With RPA@r²SCAN, we obtain for carbon dioxide (No. 225) a relative energy vs. the Pa-3 polymorph of 3797 meV per atom.